Computed values

According to r²SCAN, Pb₃ZrTi₂O₉ (Pm, no. 6) has a lattice parameter along the a axis of 5.837 Å, a unit-cell edge length b of 3.981 Å, a cell length c of 8.983 Å, a mass density of 7.843 g cm⁻³, an average nearest-neighbor distance of 2.026 Å and a β (conventional cell) of 105.0 degrees. According to GGA-PBEsol, Sc₂HfNiCu₂Al₃ (Cm, no. 8) has an E_f of -0.53 eV per atom. According to DFT-LDA, Ir₂Se₃ (iridium(III) selenide) (R3̄m, no. 166) has a density of states within about 0.2 eV of the Fermi energy of 0.754 states/eV per atom. At the BLYP level, Fe2Sb3 (R-3c) shows a calculated Eg of 0.00 eV. According to r²SCAN, ordered TiP₀.₅Sb₀.₅ (P6₃/mmc, no. 194) (-1% uniaxial strain along [11-20]) has a mean atomic volume of 18.0 Å3/atom. At the BEEF-vdW level, UNi4Al (F-43m) shows a mean atomic volume of 13.8 Å3/atom. At the HSE level, Cd₃Zn₄SSe₆ (Cm, no. 8) (+1.5% uniaxial strain along [010]) shows a lattice parameter along the a axis of 13.72 Å, a unit-cell edge length b of 4.175 Å, a cell length c of 12.33 Å, a mass density of 5.217 g cm⁻³, an average nearest-neighbor distance of 2.488 Å and a shortest Se–X distance (X in the first shell) of 2.456 Å. At the HSE level, Zn4S3Te (R3m) (at 2 GPa) shows a calculated Eg of 1.21 eV. According to r2SCANh, CS2 (P42/mnm) (at 0.5 GPa) has a calculated minimum direct band gap of 3.637 eV. At the OFR2 level, Bi₄SeSTe₄ (Pm, no. 6) shows a calculated minimum direct band gap of 0.746 eV. According to DFT-LDA, MgRuCo₂C (P4/mmm, no. 123) (remark: doubtful) has a mean atomic volume of 10.9 Å3/atom. At the Stillinger-Weber (force field) level, Cd₄S₂SeTe (P3m1, no. 156) shows a mean atomic volume of 27.6 Å3/atom. At the MN12-SX level, Be3Hg3SeTe5 (P3m1) (+2% uniaxial strain along [0001]) shows a calculated Eg of 0.22 eV. At the HSE level, La₃LuBiSb₃ (Amm2, no. 38) (-0.75% biaxial strain in the (001) plane) shows a density of states within about 0.2 eV of the Fermi energy of 0.077 states/eV per atom. According to GGA-PBEsol, La2OsRhSi4 (Amm2) (+2% uniaxial strain along [100], other dimensions held) has a density of states within about 0.2 eV of the Fermi energy of 0.461 states/eV per atom, a strain energy per atom of 5.140 meV/atom and a uniaxial tensile stress (negative in compression) of 4.324 GPa. At the WC level, hcp Cu (P63/mmc) shows a density of states within about 0.2 eV of the Fermi energy of 0.329 states/eV per atom and a mean Fermi velocity ⟨vF⟩ of 9.506 10⁵ m/s.